Simulation summary

Pd4Ag3 [Immm, #71] by HSE06 -> formation energy -0.10 eV per atom
BaPtZn3 [I4mm, #107] by HSE06 (remark: doubtful: it includes the strain energy of another functional's geometry) -> formation energy -0.43 eV per atom